Calculated properties

When Rb₂NpPuO₆ (Fm3̄m, cubic) is calculated with DFT-r2SCAN, the calculated direct gap Eg^dir is 1.17 eV and the calculated band gap in the presence of spin-orbit coupling is 0.89 eV.
When La₃BiO₃ (C2/m, monoclinic) is calculated with DFT-HSE06, the calculated direct gap Eg^dir is 1.27 eV, the calculated band gap in the presence of spin-orbit coupling is 0.89 eV and the calculated lowest direct energy gap with spin–orbit effects is 1.14 eV.